1. hydroxylated α-cristobalite SiO2(101) (single silanols, 4.9 OH/nm²), reaction O-InMe2* + H2Se → O-InMe(SeH)* + CH4 (co-reactant's ligand exchange; following O-H* + InMe3 → O-InMe2* + CH4; the grafted In is bonded to one O and one OH of the surface), 1.63 nm² supercell: HSE06-D3(BJ)//r2SCAN+rVV10 with a CCSD(T) cluster correction (remark: r2SCAN+rVV10 missed its lab check on barriers) activation energy Ea measured from the adsorbed state 0.94 eV, ΔE‡ relative to separated reactants 0.51 eV, reverse barrier height measured from the adsorbed product state 2.08 eV
2. Si(111) whose top-layer Si atoms each carry one H, etch step F2(g) → F (on a further Si) + F (on the site's own Si), with the surface's Si-Si (the named bond) and Si-Si parted, and Si-H formed (the first reaction of F2 near the Si-Si back bond of (*Si)2SiF2; once the site has reacted with 1 HF), 1.15 nm² surface cell: r2SCAN+rVV10 (remark: this method missed its lab check on barriers; another bond may react more easily; no saddle was found) energy barrier from the start of the reaction path 0.00 eV
3. 2×1-reconstructed Ge(001), otherwise H-terminated, reaction Br* + H* → HBr(g) (recombinative desorption) at facing atoms of two dimer rows (Ge-Br and Ge-H), 2.56 nm² surface cell: rev-vdW-DF2//r2SCAN+rVV10 (remark: r2SCAN+rVV10 missed its lab check on barriers; a spin crossing wasn't calculated) activation energy 2.09 eV